Calculated properties

| Formula | Symmetry | Theory | Result |
|---|---|---|---|
| Sc₈Cu₂Ga | C2/m | DFT-r2SCAN | log moment slope with log volume 2.18; hydrostatic bulk modulus 66.6 GPa |
| CoTaS₄ | Pmn2₁ | r2SCAN+rVV10 | gap slope with pressure -81.0 meV/GPa; calculated gap slope with log volume 2.63 eV; calculated least direct gap slope with log volume 1.71 eV; hydrostatic bulk modulus 32.5 GPa |
| Mg₂Pd₃Au₄ | C2/m | DFT-r2SCAN | reflectance (450 nm) 52 %; reflectance (550 nm) 56 %; reflectance (633 nm) 61 %; reflectance (650 nm) 62 % |
| Cs₃NaIrO₆ | R3̄c | DFT-r2SCAN | electron effective mass 6.00 electron masses |